ZrTiSe6 (P-1, No. 2); MACE-MPA-0 (machine-learned potential) (remark: doubtful: it includes the strain energy of another functional's geometry); ΔE_mix vs. P21/m ZrSe3 and P21/m TiSe3 10.38 meV per atom